{"formula": "Cs₃RbFeO₃", "sg": "P-1", "xc": "PBE+U", "E_f [eV atom⁻¹]": -1.41}
{"formula": "Lu₂Sc₂Si₃", "sg": "P-6m2", "case": "under 6 GPa pressure", "xc": "PBEsol", "electronic density of states near the Fermi level (within about 0.2 eV) [states/eV per atom]": 0.638}